| Crystal | Space group | System | Theory | Remark | Result | experiment |
|---|---|---|---|---|---|---|
| W2Mo4RuIr | Pmmm | - | HSE | - | bulk modulus 321 GPa | - |
| Ta3AlC2 | P63/mmc | Mo substituting for Ta (3-fold site), 1 in 24 | MACE-MPA-0 (machine-learned potential) | - | substitution energy 0.64 eV | - |
| Hf2ZrN | Pnna | neutral Zr_i, 32-atom host supercell, chemical potentials taken from the elemental phases | GGA-PBEsol | - | defect formation energy 4.29 eV | - |
| AgMnSe2(11-20) slab | R3m | 5.5 Å slab | r²SCAN | not the ground state | surface energy 0.38 J/m² | - |
| ordered ZnSe0.5Te0.5 | P3m1 | neutral V_Zn (site 6 of 8), 48-atom supercell | r2SCAN+D3(BJ)-ATM | - | theoretical widest gap near the Fermi level 0.866 eV; theoretical gap between filled and empty levels 0.000 eV | undoped ZnSe0.5Te0.5 (alloy, F-43m): band gap 2.3 eV |
| TiAl3 | Fmmm | - | EAM (force field) | doubtful: it relaxed to a cell whose proportions differ from the given one's by over 8% | volume 17.1 Å³ per atom | - |
| AlGa | Amm2 | Mg substituting for Al (next to 8 Al and 2 Ga), 1 in 15 | r²SCAN | - | lattice constant a 8.858 Å; lattice constant b 2.782 Å; lattice constant c 8.631 Å; mean distance from the doped site to its 10 nearest neighbours 2.896 Å; change in volume per atom 0.947 % | - |
| Nb3AsTe3 | P63/m | Se_Te, 1 out of 18 | HSE | - | density of states within about 0.4 eV of the Fermi level 0.289 states/eV per atom | - |
| YPdTl | P31m | - | r²SCAN | - | lattice constant a 7.792 Å; lattice constant c 3.791 Å | - |
| Ti4Ni2P3 | Amm2 | (010) surface, 16.1 Å film | r2SCAN+rVV10 | - | surface energy 2.50 J/m² | - |
| spinel Ni2GeO4 | - | Cr_Ni, 1 out of 8 | r²SCAN | - | substitution energy -0.99 eV | - |
| Hf2RuSi2 | C2/m | - | HSE | doubtful: it includes the strain energy of another functional's geometry | energy of formation -0.99 eV per atom | - |
| Mg2Cd4Se5Te | Cm | - | r²SCAN | - | energy of formation -0.92 eV per atom | - |
| MgSc2CSn | P2/m | Ca substituting for Mg, 1 in 6 | r²SCAN | - | density of states within about 0.4 eV of the Fermi level 0.153 states/eV per atom | - |
| Co4NiAg3 | Pmm2 | Au_Ni, 1 out of 4 | MACE-MPA-0 (machine-learned potential) | - | substitution energy -0.13 eV | - |
| KFeFCl2 | P4/mmm | O_F, 1 out of 6 | r²SCAN | - | theoretical widest gap near the Fermi level 1.465 eV; theoretical gap between filled and empty levels 0.000 eV | - |
| ScZr3O | Pm-3m | - | HSE | - | density of states within about 0.4 eV of the Fermi level 0.720 states/eV per atom | - |
| WMoS2Te2 | P-3m1 | neutral S_W, 48-atom supercell | r²SCAN | - | theoretical gap between filled and empty levels 0.000 eV | - |
| FeRhS4(010) slab | P21/c | 11.0 Å slab | GGA-PBEsol | - | work function 4.93 eV | - |
| ordered Zr0.4Ti0.6N(010) slab | Immm | 6.6 Å slab | HISS | - | theoretical band gap 0.00 eV | - |
| Ba2Pt3ZnSi4 | P-4m2 | - | r²SCAN | - | density of states within about 0.4 eV of the Fermi level 0.444 states/eV per atom | - |
| Ag3CuAl3 | I4mm | Co_Ag (next to 4 Ag, 5 Al and 4 Cu), 1 out of 15 | GGA-PBEsol | - | density of states within about 0.4 eV of the Fermi level 0.269 states/eV per atom | - |
| Mg2Cu3P | P63/mmc | Au_Mg, 1 out of 12 | r2SCAN+D3(BJ) | - | substitution energy 0.13 eV | - |
| Hf3Ti3VN7 | R3m | Mo_Hf (site 1 of 3), doped with 16.7% molybdenum | r2SCAN+D3(BJ)-ATM+SOC | - | density of states within about 0.4 eV of the Fermi level 0.452 states/eV per atom | - |